DFT results

Within SevenNet-l3i5 (machine-learned potential), Cu2CdGeTe4 (I-4, no. 82) (-4.5% equibiaxial strain in (001)) is found to have an energy relative to the unstrained cell of 17.99 meV/atom and a mean in-plane stress, positive in tension of -2.215 GPa.